Simulation summary

GGA-PBEsol predicts that Co₄MnW₃P₄ (Pm, no. 6) (biaxially strained by +1.6% in the (010) plane) (remark: doubtful) has a strain component in the direction normal to (010) of -1.972 %.

GGA-PBEsol predicts that Cu₂Ag₃Cl₅ (C2/m, no. 12) (biaxially strained by -1% in the (010) plane) (remark: doubtful) has a strain component in the direction normal to (010) of 0.638 %.